Calculated properties

Formula & Space group & Case & Functional & Bader charge of Ir [e] & Magnetic moment of Ir [μB] & Relaxation volume [Å³] & Shortest Ir-N distance [Å] & Shortest Ir-Nb distance [Å] \\
\hline
NbN & P-6m2, no. 187 & iridium interstitial & r²SCAN & -0.58 & 0 & 25.6 & 1.92 & 2.33 \\